Computed values

Compound & Symmetry & System & Theory & Remark & Result \\
\hline
LiCaGaF6 & P312 & neutral F vacancy, 27-atom cell & HSE06 hybrid DFT & - & mean radial shift ⟨Δr⟩ of the defect's first neighbours (negative if inward) 0.064 Å; largest displacement of a host atom 0.253 Å \\
CuMgRhZr & F$\bar{4}$3m, #216 & neutral Cu antisite on the Mg site, 32 atoms per supercell & r2SCAN meta-GGA & - & mean radial shift ⟨Δr⟩ of the defect's first neighbours (negative if inward) -0.015 Å; largest displacement of a host atom 0.044 Å \\
B$_2$Cr & P6$_3$/mmc, #194 & neutral vacant B site (site 3 of 3), 48 atoms per supercell & r2SCAN meta-GGA & doubtful & mean radial shift ⟨Δr⟩ of the defect's first neighbours (negative if inward) 0.077 Å; largest displacement of a host atom 0.103 Å \\
AgPd$_7$Se$_2$ & I4/mmm, #139 & neutral vacant Se site, 30 atoms per supercell & r2SCAN meta-GGA & - & mean radial shift ⟨Δr⟩ of the defect's first neighbours (negative if inward) -0.116 Å; largest displacement of a host atom 0.134 Å \\
AgCu$_2$Pt$_9$ & P4/mmm, #123 & neutral Ag antisite on the Cu site, 48 atoms per supercell & r2SCAN meta-GGA & - & mean radial shift ⟨Δr⟩ of the defect's first neighbours (negative if inward) 0.047 Å; largest displacement of a host atom 0.053 Å \\
Ca2Pt3Cu & R-3m & neutral Cu-on-Ca antisite, 24-atom cell & r2SCAN meta-GGA & - & mean radial shift ⟨Δr⟩ of the defect's first neighbours (negative if inward) -0.055 Å; largest displacement of a host atom 0.263 Å \\
HfMgO$_3$ & R$\bar{3}$, #148 & neutral vacant Hf site, 40 atoms per supercell & r2SCAN meta-GGA & - & mean radial shift ⟨Δr⟩ of the defect's first neighbours (negative if inward) 0.239 Å; largest displacement of a host atom 0.299 Å \\
Ca$_4$CuIr & C2/c, #15 & neutral vacant Cu site, 24 atoms per supercell & r2SCAN meta-GGA & - & mean radial shift ⟨Δr⟩ of the defect's first neighbours (negative if inward) 0.045 Å; largest displacement of a host atom 0.098 Å \\
BBaS$_3$ & P1, #1 & neutral vacant S site (site 1 of 6), 30 atoms per supercell & HSE06 hybrid DFT & - & mean radial shift ⟨Δr⟩ of the defect's first neighbours (negative if inward) -0.532 Å; largest displacement of a host atom 1.078 Å \\
CaIrRuSi$_2$ & I$\bar{4}$m2, #119 & neutral vacant Ir site, 25 atoms per supercell & r2SCAN meta-GGA & - & mean radial shift ⟨Δr⟩ of the defect's first neighbours (negative if inward) -0.022 Å; largest displacement of a host atom 0.050 Å \\
LiMn$_2$Se$_6$Zr & P$\bar{3}$m1, #164 & neutral Zr antisite on the Se site (next to 3 Li and 3 Mn), 30 atoms per supercell & r2SCAN+rVV10 & - & mean radial shift ⟨Δr⟩ of the defect's first neighbours (negative if inward) 0.330 Å; largest displacement of a host atom 0.378 Å \\
MoSi$_4$TaTi$_2$ & Pmm2, #25 & neutral Mo antisite on the Ti site (next to 4 Mo, 6 Si and 2 Ti), 32 atoms per supercell & r2SCAN meta-GGA & - & mean radial shift ⟨Δr⟩ of the defect's first neighbours (negative if inward) -0.011 Å; largest displacement of a host atom 0.062 Å \\
InNiRhZr & F$\bar{4}$3m, #216 & neutral vacant Zr site, 32 atoms per supercell & r2SCAN meta-GGA & - & mean radial shift ⟨Δr⟩ of the defect's first neighbours (negative if inward) 0.057 Å; largest displacement of a host atom 0.088 Å \\
BPSe4 & I-4 & neutral Se-on-B antisite, 30-atom cell & r2SCAN meta-GGA & - & mean radial shift ⟨Δr⟩ of the defect's first neighbours (negative if inward) 0.498 Å; largest displacement of a host atom 0.558 Å \\
AlGa$_3$Mg$_2$O$_8$ & C2/m, #12 & neutral vacant Mg site, 28 atoms per supercell & r2SCAN meta-GGA & - & mean radial shift ⟨Δr⟩ of the defect's first neighbours (negative if inward) 0.107 Å; largest displacement of a host atom 0.167 Å \\
OPb$_2$Zr$_6$ & P4/mnc, #128 & neutral vacant Pb site, 36 atoms per supercell & r2SCAN meta-GGA & - & mean radial shift ⟨Δr⟩ of the defect's first neighbours (negative if inward) -0.022 Å; largest displacement of a host atom 0.107 Å \\
MgLaCu2Si2 & C2/m & neutral Mg-on-Si antisite, 24-atom cell & r2SCAN meta-GGA & - & mean radial shift ⟨Δr⟩ of the defect's first neighbours (negative if inward) 0.145 Å; largest displacement of a host atom 0.174 Å \\
Au$_2$InPd & P4/mmm, #123 & neutral vacant In site, 32 atoms per supercell & r2SCAN meta-GGA & - & mean radial shift ⟨Δr⟩ of the defect's first neighbours (negative if inward) -0.056 Å; largest displacement of a host atom 0.109 Å \\
Hf$_3$S$_2$Se$_2$Te$_2$ & C2, #5 & neutral Te antisite on the S site, 27 atoms per supercell & r2SCAN+D3(BJ) & - & mean radial shift ⟨Δr⟩ of the defect's first neighbours (negative if inward) 0.054 Å; largest displacement of a host atom 0.065 Å \\
FeGeMg$_2$Rh$_4$ & P4/mmm, #123 & neutral Rh antisite on the Mg site (site 2 of 2), 32 atoms per supercell & r2SCAN meta-GGA & - & mean radial shift ⟨Δr⟩ of the defect's first neighbours (negative if inward) 0.000 Å; largest displacement of a host atom 0.031 Å \\
NpSi$_2$ & C2/c, #15 & neutral vacant Np site, 24 atoms per supercell & GGA-PBEsol & - & mean radial shift ⟨Δr⟩ of the defect's first neighbours (negative if inward) -0.048 Å; largest displacement of a host atom 0.095 Å \\
Fe$_5$Ni$_3$ & Cmmm, #65 & neutral Fe antisite on the Ni site (next to 8 Fe and 4 Ni), 32 atoms per supercell & GGA-PBEsol & - & mean radial shift ⟨Δr⟩ of the defect's first neighbours (negative if inward) 0.018 Å; largest displacement of a host atom 0.050 Å \\
In7GaP7As & Pm & neutral In vacancy (site 6 of 7), 32-atom cell & r2SCAN meta-GGA & - & mean radial shift ⟨Δr⟩ of the defect's first neighbours (negative if inward) -0.146 Å; largest displacement of a host atom 0.176 Å \\
W2Mo3AlN6 & P3m1 & neutral W-on-Al antisite, 48-atom cell & r2SCAN meta-GGA & - & mean radial shift ⟨Δr⟩ of the defect's first neighbours (negative if inward) 0.063 Å; largest displacement of a host atom 0.198 Å \\
Fe6B2Si & Immm & neutral Si-on-B antisite (9-fold site), 36-atom cell & GGA-PBEsol & - & mean radial shift ⟨Δr⟩ of the defect's first neighbours (negative if inward) 0.104 Å; largest displacement of a host atom 0.164 Å \\
La5Sn3Cl & P63/mcm & neutral Sn vacancy, 36-atom cell & r2SCAN meta-GGA & - & mean radial shift ⟨Δr⟩ of the defect's first neighbours (negative if inward) 0.026 Å; largest displacement of a host atom 0.138 Å \\
Cu$_6$PdPt & P4/mmm, #123 & neutral Pd antisite on the Pt site, 32 atoms per supercell & r2SCAN meta-GGA & - & mean radial shift ⟨Δr⟩ of the defect's first neighbours (negative if inward) -0.001 Å; largest displacement of a host atom 0.008 Å \\
C$_4$CsKN$_4$Ni & C2/c, #15 & neutral vacant N site (site 1 of 2), 44 atoms per supercell & r2SCAN meta-GGA & - & mean radial shift ⟨Δr⟩ of the defect's first neighbours (negative if inward) -0.171 Å; largest displacement of a host atom 1.395 Å \\
F$_6$Li$_2$Sn & P4$_2$/mnm, #136 & neutral Li antisite on the Sn site, 36 atoms per supercell & r2SCAN meta-GGA & - & mean radial shift ⟨Δr⟩ of the defect's first neighbours (negative if inward) -0.082 Å; largest displacement of a host atom 0.475 Å \\
Al$_6$NbNi$_3$Ta$_2$ & Cm, #8 & neutral vacant Al site (site 4 of 6), 36 atoms per supercell & r2SCAN meta-GGA & - & mean radial shift ⟨Δr⟩ of the defect's first neighbours (negative if inward) -0.022 Å; largest displacement of a host atom 0.146 Å \\
AlGa$_2$In$_3$N$_6$ & P2, #3 & neutral vacant N site (next to 2 Ga and 2 In), 24 atoms per supercell & r2SCAN meta-GGA & - & mean radial shift ⟨Δr⟩ of the defect's first neighbours (negative if inward) -0.041 Å; largest displacement of a host atom 0.209 Å \\
Hf2Zr2MoC5 & R3m & neutral Hf-on-Zr antisite (site 1 of 2), 30-atom cell & r2SCAN meta-GGA & - & mean radial shift ⟨Δr⟩ of the defect's first neighbours (negative if inward) -0.029 Å \\